Calculated properties

vacuum-separated ZrO₂ (001) slab containing 2 cation layers and constructed from the monoclinic structure (space group P21/c), with 2 × (O replaced by 2 F) on each face per 27 Å² cell
functional: LDA on r2SCAN+rVV10 geometries
remark: not checked against measurements; the bare film is only metastable
E(products) − E(reactants) per O replaced by 2 F when the clean slab reacts with HF and liberates H₂O: -2.548 eV